Computed values

1. clean Cu(111) surface versus an a-HfO2 surface with 6.7 OH groups per nm², initial uptake of tetrakis(tert-butoxo)hafnium after the inhibitor (dimethylamino)trimethylsilane (100 Pa; a layer with a one-molecule gap in each cell wherever it stays), P_prec = 10 Pa: transition-state theory on rev-vdW-DF2//r2SCAN+rVV10 (no better than guessing on published processes) (remark: this method missed its lab check on sticking probabilities; first steps on ideal surfaces, not a film's selectivity; one patch of a glass that a learned potential made; the limits are for a further step that takes 1 s or no time; this approach missed its lab check on selectivity; uptake on HfO2 is rough) lower bound on the base-10 logarithm of the uptake rate on Cu(111) relative to HfO2 at 250 °C 8.6, upper limit of the common logarithm of the uptake rate on Cu(111) divided by that on HfO2, 250 °C 11.5